First-principles data

Q: What does GGA-PBEsol give for Na2Au2Ba2TeSe3 [P1]?
A: The average volume per atom is 30.3 Å^3/atom.